the study of doping limits (r2SCAN+rVV10, against HSE06's band edges) run on ordered In0.9Al0.1Sb0.2As0.8 (P-4) finished: p-type dopability limit above the valence band edge = -0.43 eV, n-type doping limit (E_CBM − EF) = -0.94 eV
r2SCAN+rVV10 run on BiCu2SbS4(0 0 1) surface (Pmn2_1) finished: specific surface energy = 0.42 J/m²
DFT-r2SCAN run on BeWO4 (beryllium tungstate) (Pm-3n) finished: D_calc = 3.04 g/cc, decomposition energy (negative if stable) = 54 meV atom⁻¹, cohesive energy per atom = 6.34 eV per atom
DFT-r2SCAN run on BaTa2O6 (barium metatantalate) (P-31m) finished: electronic contribution to the dielectric constant = 3.70, lowest optical phonon frequency at Γ = 18 1/cm, highest zone-centre vibrational frequency including the LO shift = 774 1/cm
DFT-r2SCAN run on Lu6ThZr20C26 (Fm-3m) finished: volume = 13.8 Å³/atom
the study of a defect (r2SCAN, along one configuration coordinate) run on Li2CuSnBS5 (C222_1), nickel-for-copper substitution finished: FWHM of the defect emission band at 300 K = 0.27 eV, total Huang-Rhys (HR) factor of the defect centre = 5.8
DFT-r2SCAN run on HgMo3Te3 (P6_3/m) finished: bulk elastic modulus = 18 GPa
DFT-HSE06 run on SrSn3Nb8O24 (P1) finished: theoretical SOC-corrected band gap = 2.78 eV
DFT-r2SCAN run on Zn3V2O8 (zinc orthovanadate) (P4_332) finished: formation energy per atom = -2.14 eV per atom
DFT-r2SCAN run on MgSO4 (magnesium sulfate) (I4_1/amd) finished: shear modulus G = 50 GPa, elastic modulus = 129 GPa
r2SCAN+rVV10 run on Sr4Th8Sn3Bi4Sb5 (P3m1) finished: formation energy per atom = -1.00 eV per atom
DFT-PBEsol run on Ac2NTe (P4/nmm) finished: formation energy per atom = -1.37 eV per atom
DD-RSH-CAM with spin-orbit coupling run on SrIn2S4 (strontium indium sulfide) (Fddd) finished: theoretical bandgap = 3.81 eV
r2SCAN+D4 run on TaSe3 (tantalum triselenide) (P2_1/m), (1 0 -1) face finished: electron work function = 5.19 eV
DFT-r2SCAN run on NbPd (P4/mmm) finished: D_calc = 10.28 g/cc, cohesive energy per atom = 5.57 eV per atom, DOS(EF) = 0.792 per eV per atom
r2SCAN+rVV10 run on Pd2Ta5Mo2N6 (P3m1) finished: theoretical bandgap = 0.00 eV
DFT-r2SCAN run on Hf2ZrN4(0 0 1) surface (Cmcm) (remark: may be polar) finished: specific surface energy = 1.89 J/m²
DFT-r2SCAN run on Co3Pt (Amm2) finished: formation energy per atom = -0.05 eV per atom
DFT-r2SCAN run on Co5Ru3Al2 (P4/mmm) finished: volume = 12.3 Å³/atom
DFT-r2SCAN run on LiWP (Pmmn) finished: magnetization M = 0.00 μ_B/atom
DFT-r2SCAN run on CsYScThTe2(0 0 1) surface (P4mm) finished: specific surface energy = 0.22 J/m²
DFT-HSE06 run on Li4Cu6Mg2As4S13 (I-42m) finished: theoretical lowest direct bandgap = 2.56 eV, D_calc = 3.33 g/cc, decomposition energy (negative if stable) = -2 meV atom⁻¹
DFT-r2SCAN run on InAlSe3(0 1 0) surface (Cc) finished: specific surface energy = 0.36 J/m²
DFT-r2SCAN run on TcSi23O47F (P1) finished: volume = 12.7 Å³/atom
DFT-r2SCAN run on Ag2Ru2O7 (Fd-3m) finished: volume = 11.7 Å³/atom
DFT-r2SCAN run on KIn6SbAs4Te2 (P-4m2) finished: formation energy per atom = -0.49 eV per atom
DFT-r2SCAN run on Sr2TeF2 (I4/mmm) finished: D_calc = 4.96 g/cc, decomposition energy (negative if stable) = 16 meV atom⁻¹, cohesive energy per atom = 4.87 eV per atom
DFT-r2SCAN run on La2Ir2Al (C2/c) finished: D_calc = 10.23 g/cc, decomposition energy (negative if stable) = -23 meV atom⁻¹, cohesive energy per atom = 6.02 eV per atom, DOS(EF) = 0.42 per eV per atom
DFT-r2SCAN run on CsNb3O6 (P63/mcm), (0001) surface (remark: may be polar) finished: specific surface energy = 0.64 J/m²
r2SCAN+rVV10 run on AgGa6Br6Cl5 (P1) finished: volume = 27.8 Å³/atom
r2SCAN+rVV10 run on Ni4AgBi5 (Cmcm) finished: formation energy per atom = 0.03 eV per atom
r2SCAN+rVV10 run on arsenolite (tetraarsenic hexoxide) (Fd-3m) finished: magnetization M = 0.00 μ_B/atom